{"formula": "Cs2NaLi3As2", "sg": "Pm, no. 6", "case": "point defect Sr_Na, 1 in 4", "xc": "r²SCAN", "remark": "doubtful: the moment doesn't fit the electron count, so bands are partly filled on this k-mesh", "total spin moment ms of the cell [μB]": 0.750, "maximum local spin moment [μB]": 0.061}
{"formula": "MgSiO3 post-perovskite", "sg": "Cmcm", "case": "Co substituting for Mg, 1 in 6", "xc": "PBEsol+U", "total spin moment ms of the cell [μB]": 3, "maximum local spin moment [μB]": 2.606}
{"formula": "PuO2", "sg": "Fm-3m", "case": "neutral Li interstitial, 24-atom cell", "xc": "HSE", "total spin moment ms of the cell [μB]": 33, "maximum local spin moment [μB]": 3.935}
{"formula": "Ga2BP3", "sg": "P3m1, no. 156", "case": "point defect V_B^{0} (site 1 of 2), 48-atom cell", "xc": "DFT-LDA", "remark": "doubtful: the moment doesn't fit the electron count, so bands are partly filled on this k-mesh", "total spin moment ms of the cell [μB]": 0.536, "maximum local spin moment [μB]": 0.046}
{"formula": "Ba3Sc2WO9", "sg": "P-3m1, no. 164", "case": "point defect V_Ba^{0} (site 1 of 2), 30-atom cell", "xc": "r2SCAN+D3(BJ)-ATM", "total spin moment ms of the cell [μB]": 2, "maximum local spin moment [μB]": 0.405}
{"formula": "V4HfTiO10", "sg": "Amm2", "case": "neutral O vacancy (next to 1 Hf and 2 V), 48-atom cell", "xc": "WC", "total spin moment ms of the cell [μB]": 24, "maximum local spin moment [μB]": 1.880}
{"formula": "RbCaVCl6", "sg": "P312, no. 149", "case": "neutral vanadium interstitial, 27-atom cell", "xc": "HLE17", "total spin moment ms of the cell [μB]": 11, "maximum local spin moment [μB]": 2.794}
{"formula": "Ru3Co4Ge2Si2", "sg": "P3m1", "case": "Fe substituting for Ru (7-fold site), 1 in 9", "xc": "GGA-PBEsol", "remark": "doubtful", "total spin moment ms of the cell [μB]": 4.817}
{"formula": "KLi2As", "sg": "Pmmn, no. 59", "case": "point defect Mn_Li, 1 in 32", "xc": "GGA-PBEsol", "remark": "doubtful: the moment doesn't fit the electron count, so bands are partly filled on this k-mesh", "total spin moment ms of the cell [μB]": 4.25, "maximum local spin moment [μB]": 3.687}
{"formula": "Ba8AgAs5", "sg": "I-4", "case": "neutral Ag-on-As antisite (site 1 of 2), 28-atom cell", "xc": "GGA-PBEsol", "remark": "doubtful: the moment doesn't fit the electron count, so bands are partly filled on this k-mesh", "total spin moment ms of the cell [μB]": 1.111, "maximum local spin moment [μB]": 0.070}
{"formula": "Ba2CaCr2O6", "sg": "I4/mmm, no. 139", "case": "point defect V_Ba^{0}, 44-atom cell", "xc": "r²SCAN", "total spin moment ms of the cell [μB]": 22, "maximum local spin moment [μB]": 2.386}
{"formula": "BeO", "sg": "F-43m, no. 216", "case": "point defect Cl_O, 1 in 27", "xc": "GGA-PBEsol", "remark": "doubtful", "total spin moment ms of the cell [μB]": 0.405, "maximum local spin moment [μB]": 0.005}
{"formula": "wolframite-type ScTaO4", "case": "point defect Lu_Ta, 1 in 4", "xc": "r²SCAN", "total spin moment ms of the cell [μB]": 2, "maximum local spin moment [μB]": 0.612}
{"formula": "ordered In1.5Al0.5Se3", "sg": "Cm, no. 8", "case": "point defect Sn_In (4-fold site), 1 in 12", "xc": "r2SCAN+rVV10", "remark": "doubtful", "total spin moment ms of the cell [μB]": 0.353, "maximum local spin moment [μB]": 0.056}
{"formula": "α-CuGaO2", "case": "point defect Au_Ga, 14.3% Au", "xc": "r2SCAN+D3(BJ)-ATM", "total spin moment ms of the cell [μB]": 2, "maximum local spin moment [μB]": 0.801}
{"formula": "SrHfO3", "sg": "Pnma", "case": "Ca substituting for Hf, 1 in 8", "xc": "r2SCAN+rVV10", "total spin moment ms of the cell [μB]": 2, "maximum local spin moment [μB]": 0.218}